Simulation summary

Compound & Space group & Case & Functional & Lattice parameter a [Å] & Cell parameter along the c axis [Å] & Density ρ [g/cc] & Average nearest-neighbor distance ⟨dNN⟩ [Å] & Distance from silver to the closest atom in its first coordination shell [Å] & Longest center-to-vertex distance in the Ag coordination polyhedron [Å] \\
\hline
CrNi2Ag & P4/mmm, no. 123 & at 5 GPa & r²SCAN & 2.570 & 7.256 & 9.609 & 2.467 & 2.570 & 2.709 \\